Computed values

Compound; Symmetry; Case; Functional; Remark; Result
zinc-blende InP; F-43m; Au on In's site, net spin 2 μB at charge 0 and 1 μB at charge -1; DD-r2SCAN; "the spin is unsure; such values missed their lab check"; "photon energy of vertical emission on electron capture at charge 0, if radiative 0.81 eV; vertical photoionization energy for electron emission from charge state -1 1.08 eV; photon energy of vertical emission on hole capture at charge -1, if radiative 0.40 eV; E_opt (vertical), hole photoionization to the valence band from charge 0 0.67 eV"
the reaction CH4* → CH3* + H* on Si-terminated tetragonal MoSi2(112); -; -; RPBE//rev-vdW-DF2; not checked against measurements; reaction energy at infinite separation of the adsorbed species -0.65 eV